At the RPBE//r2SCAN+rVV10 level, the etch step (*Si)3Si• + IF5(g) → (*Si)3SiF + IF4(g) (the dangling bond taking F from IF5) on Si(111), with one H on each top Si atom (1.15 nm² cell) (remark: not checked against measurements; a state is metallic, and so sensitive to the k-mesh) shows an energy change on forming the adsorbed products from the separated reactants of -2.23 eV and an energy required to desorb the volatile reaction product of 0.25 eV.
According to rev-vdW-DF2//r2SCAN+rVV10, the etch step (*Ge)GeH3 + *Ge-H → *Ge + *Ge + GeH4(g) (GeH4 leaving, with a neighbour's H; once the site has reacted with 2 H2) on Ge(100)-(2×1), with one H on each dimer atom (1.28 nm² cell) (remark: r2SCAN+rVV10 missed its lab check on desorption; may include the relief of strain in an etched pit) has a ΔE_rxn (to separated products) of 0.93 eV and an energy required to desorb the volatile reaction product of 0.26 eV.
At the rev-vdW-DF2 level, the Hf(NH₃)F₂* fragmentation step giving HfF₂* + NH₃* on a HfN(100) slab with an Hf/N mixed termination (remark: this method puts whole depositions too far uphill) shows a reaction energy E_rxn, non-interacting separate adsorbates of 0.04 eV.
At the RPBE//r2SCAN+rVV10 level, the reaction O-AlBr2* + H2O → O-AlBr(OH)* + HBr (co-reactant's ligand exchange; following O-H* + AlBr3 → O-AlBr2* + HBr; the grafted Al is bonded to one O and two OH of the surface) on hydroxyl-covered α-Al₂O₃(0001) surface bearing 15.3 bridging OH groups nm⁻² (slab model with a 1.37 nm² lateral cell) (remark: not checked against measurements; other bonds change too) shows a reaction energy from separated reactants to separated products of 0.18 eV, a pre-desorption reaction energy, from separated reactants to adsorbed products of 0.03 eV and an energy needed to release the adsorbed product into the gas phase of 0.15 eV.
At the rev-vdW-DF2//r2SCAN+rVV10 level, the reaction O-H* + ZrCp(NMe2)3 → O-Zr(C5H5)(NMe2)2* + HNMe2 (first ligand exchange) on hydroxylated anatase TiO₂(001) with 4.7 terminal OH/nm² (slab model with a 1.28 nm² lateral cell) (remark: not checked against measurements) shows a reaction energy from separated reactants to separated products of -1.31 eV, a reaction energy ΔE, separated reactants → separated products, at the most favorable site found of -1.68 eV, a pre-desorption reaction energy, from separated reactants to adsorbed products of -1.44 eV and an energy needed to release the adsorbed product into the gas phase of 0.13 eV.
According to HSE06-D3(BJ)//r2SCAN+rVV10, the ligand transfer F* + AlCl3 → Cl* + AlFCl2, which hands Cl to a top Mg atom (originally bonded to 5 F) on MgF₂(110) slab (periodic surface cell, 1.58 nm² in area) (remark: not checked against measurements; the ligand ends on another atom) has a reaction energy from the separated reactants to the separated products of 0.07 eV.
According to RPBE//rev-vdW-DF2, cleavage of adsorbed OH into coadsorbed H and O on an Ru(101̄5) surface with a preexisting O coverage of 8.9 nm⁻² (slab area 1.35 × 10⁻¹⁴ cm² per cell) (remark: not checked against measurements; the layer rearranges into a higher form than its reference, and a lower one may exist; the search may have missed a lower arrangement of the layer) has a reaction energy E_rxn, non-interacting separate adsorbates of 0.81 eV.
At the RPBE//rev-vdW-DF2 level, iodine transfer from cyclo[CH(SiI₃)CHCHCHCH]* to the mixed Si–Ti-terminated C54-TiSi₂(131) surface (axes a < b < c), giving cyclo[CH(SiI₂)CHCHCHCH]* + I* (remark: not checked against measurements) shows a reaction energy E_rxn, non-interacting separate adsorbates of -1.76 eV.